PET-MAD-S 1.6 (machine-learned potential) run on Nb5VMo6Si4 (C2) finished: G_VRH = 117.1 GPa, E_Hill = 289.6 GPa, ω_max(Γ) of the simulation cell = 331.7 cm^-1, energy of mixing ΔE_mix (reference states: V₃Mo₃Si₂ and Nb₃Mo₃Si₂, both in space group R32) = 12.04 meV per atom, ν (Hill average) = 0.236, polycrystalline longitudinal sound velocity = 6.427 km/s
SevenNet-l3i5 (machine-learned potential) run on ordered Ba₀.₇₅Ca₀.₂₅Rh₂In (R3̄m) finished: G_VRH = 11.55 GPa, E_Hill = 32.07 GPa, second-order elastic constant C11 = 96.45 GPa, second-order elastic constant C12 = 71.13 GPa, second-order elastic constant C13 = 12.39 GPa, second-order elastic constant C33 = 72.31 GPa
r²SCAN run on ordered Cd₀.₅Zn₀.₅GeAs₂ (I4̄) finished: G_VRH = 37.13 GPa, E_Hill = 93.88 GPa, second-order elastic constant C11 = 101.1 GPa, second-order elastic constant C12 = 48.39 GPa, second-order elastic constant C13 = 50.33 GPa, second-order elastic constant C33 = 96.84 GPa
PET-OMat-S (machine-learned potential) run on Ca₆Ir₆AlGa₂ (Immm) finished: G_VRH = 38.37 GPa, E_Hill = 100.8 GPa, ω_max(Γ) of the simulation cell = 359.6 cm^-1, energy of mixing ΔE_mix (reference states: Ca₂Ir₂Ga and Ca₂Ir₂Al, both in space group Immm) = -0.299 meV per atom, ν (Hill average) = 0.313, polycrystalline longitudinal sound velocity = 4.123 km/s
MACE-MPA-0+D3(BJ) (machine-learned potential) run on LaHO₂ (P2₁/m) finished: G_VRH = 36.13 GPa, E_Hill = 95.23 GPa, ν (Hill average) = 0.318, polycrystalline longitudinal sound velocity = 5.041 km/s, speed of sound (shear waves, polycrystal) = 2.605 km/s, Debye temperature from elastic wave velocities = 365.5 K
MACE-MPA-0 (machine-learned potential) run on MgLaZn (P6̄2m) finished: G_VRH = 22.71 GPa, E_Hill = 58.03 GPa, second-order elastic constant C11 = 62.61 GPa, second-order elastic constant C12 = 24.65 GPa, second-order elastic constant C13 = 37.54 GPa, second-order elastic constant C33 = 73.22 GPa
PET-OMat-S+D3(BJ) (machine-learned potential) run on Cs3RbSn4Bi4 (Cm) finished: G_VRH = 8.86 GPa, E_Hill = 23.28 GPa, ω_max(Γ) of the simulation cell = 143.1 cm^-1, energy of mixing ΔE_mix (reference states: CsSnBi and RbSnBi, both in space group P63mc) = 0.413 meV per atom, ν (Hill average) = 0.314, polycrystalline longitudinal sound velocity = 2.364 km/s
SevenNet-0 (machine-learned potential) run on Li2HgSiSe4 (I-42m) finished: G_VRH = 11.39 GPa, E_Hill = 30.16 GPa, second-order elastic constant C11 = 42.90 GPa, second-order elastic constant C12 = 27.07 GPa, second-order elastic constant C13 = 22.28 GPa, second-order elastic constant C33 = 32.70 GPa
MACE-MPA-0 (machine-learned potential) run on FeAgPd5Cu2 (Fmm2) finished: G_VRH = 50.94 GPa, E_Hill = 136.8 GPa, ω_max(Γ) of the simulation cell = 215.8 cm^-1, energy of mixing ΔE_mix (reference states: FePd₆Cu₂ and FeAg₆Cu₂, both in space group Fmmm) = -9.380 meV per atom, ν (Hill average) = 0.343, polycrystalline longitudinal sound velocity = 4.531 km/s
MACE-MPA-0 (machine-learned potential) run on NbV₅Fe₂ (I4/mmm) finished: G_VRH = 67.98 GPa, E_Hill = 184.4 GPa, ω_max(Γ) of the simulation cell = 293.0 cm^-1, energy of mixing ΔE_mix (reference states: Nb₃Fe and V₃Fe, both in space group P4/mmm) = 60.05 meV per atom, ν (Hill average) = 0.356, polycrystalline longitudinal sound velocity = 6.565 km/s
BEEF-vdW run on ordered Si₂Se₀.₅S₀.₅ (P1̄) finished: G_VRH = 19.13 GPa, E_Hill = 46.47 GPa, ω_max(Γ) of the simulation cell = 533.2 cm^-1, energy of mixing ΔE_mix (reference states: Si₂Se and Si₂S, both in space group Cmcm) = -2.304 meV per atom, ν (Hill average) = 0.215
MACE-MPA-0 (machine-learned potential) run on IrRh₂Ni₅ (I4/mmm) finished: G_VRH = 106.7 GPa, E_Hill = 277.9 GPa, second-order elastic constant C11 = 380.5 GPa, second-order elastic constant C12 = 132.3 GPa, second-order elastic constant C13 = 193.2 GPa, second-order elastic constant C33 = 319.6 GPa